DFT results

hexagonal Co<sub>3</sub>TeO<sub>8</sub> in P6<sub>3</sub>mc / r2SCAN+U / bulk over shear modulus: 1.65 / longitudinal sound speed: 6.81 km/s / transverse sound speed: 3.94 km/s / mean sound speed: 4.38 km/s / Debye temperature: 601 K / minimum lattice thermal conductivity: 1.7 W/(m K)
tetragonal Y<sub>2</sub>CuAu<sub>3</sub>Ga<sub>4</sub> in P-4m2 / r²SCAN (remark: metallic, and in good metals electrons carry most of the heat) / bulk over shear modulus: 3.56 / longitudinal sound speed: 3.93 km/s / transverse sound speed: 1.78 km/s / mean sound speed: 2.00 km/s / Debye temperature: 224 K / minimum lattice thermal conductivity: 0.59 W/(m K)
Ba4Nb2TeO12 in R3m / r²SCAN / bulk over shear modulus: 1.92 / longitudinal sound speed: 5.38 km/s / transverse sound speed: 2.98 km/s / mean sound speed: 3.32 km/s / Debye temperature: 406 K / minimum lattice thermal conductivity: 1.1 W/(m K)
tetragonal MgGa<sub>2</sub>Te<sub>4</sub> in I-4 / r2SCAN+rVV10 / bulk over shear modulus: 1.85 / longitudinal sound speed: 3.31 km/s / transverse sound speed: 1.86 km/s / mean sound speed: 2.07 km/s / Debye temperature: 194 K / minimum lattice thermal conductivity: 0.39 W/(m K)
monoclinic SrGd<sub>2</sub>Co<sub>2</sub>O<sub>7</sub> in P2<sub>1</sub> / r2SCAN+U / bulk over shear modulus: 2.52 / longitudinal sound speed: 5.73 km/s / transverse sound speed: 2.92 km/s / mean sound speed: 3.27 km/s / Debye temperature: 424 K / minimum lattice thermal conductivity: 1.2 W/(m K)
cubic Ni<sub>4</sub>GaSb<sub>12</sub> in Im-3 / r²SCAN (remark: metallic, and in good metals electrons carry most of the heat) / bulk over shear modulus: 2.38 / longitudinal sound speed: 4.08 km/s / transverse sound speed: 2.12 km/s / mean sound speed: 2.37 km/s / Debye temperature: 248 K / minimum lattice thermal conductivity: 0.57 W/(m K)
tetragonal Cs<sub>2</sub>KPdF<sub>6</sub> in I4/mmm / r²SCAN / bulk over shear modulus: 2.19 / longitudinal sound speed: 3.68 km/s / transverse sound speed: 1.96 km/s / mean sound speed: 2.19 km/s / Debye temperature: 244 K / minimum lattice thermal conductivity: 0.59 W/(m K)
monoclinic Hg<sub>4</sub>SiS<sub>6</sub> in Cc / r²SCAN / bulk over shear modulus: 2.28 / longitudinal sound speed: 3.14 km/s / transverse sound speed: 1.65 km/s / mean sound speed: 1.85 km/s / Debye temperature: 191 K / minimum lattice thermal conductivity: 0.43 W/(m K)
monoclinic CuPSe<sub>3</sub> in C2/m / r2SCAN+rVV10 / bulk over shear modulus: 1.93 / longitudinal sound speed: 3.10 km/s / transverse sound speed: 1.72 km/s / mean sound speed: 1.91 km/s / Debye temperature: 202 K / minimum lattice thermal conductivity: 0.46 W/(m K)
YSc2Sn in Cmcm / r²SCAN (remark: metallic, and in good metals electrons carry most of the heat) / bulk over shear modulus: 1.55 / longitudinal sound speed: 5.08 km/s / transverse sound speed: 2.99 km/s / mean sound speed: 3.32 km/s / Debye temperature: 332 K / minimum lattice thermal conductivity: 0.70 W/(m K)
tetragonal Ta<sub>4</sub>NiIr in I422 / r²SCAN (remark: metallic, and in good metals electrons carry most of the heat) / bulk over shear modulus: 2.92 / longitudinal sound speed: 4.65 km/s / transverse sound speed: 2.26 km/s / mean sound speed: 2.54 km/s / Debye temperature: 297 K / minimum lattice thermal conductivity: 0.79 W/(m K)
orthorhombic KVO(PO<sub>4</sub>) in P2<sub>1</sub>2<sub>1</sub>2<sub>1</sub> / r2SCAN+U / bulk over shear modulus: 1.84 / longitudinal sound speed: 4.91 km/s / transverse sound speed: 2.76 km/s / mean sound speed: 3.07 km/s / Debye temperature: 374 K / minimum lattice thermal conductivity: 0.97 W/(m K)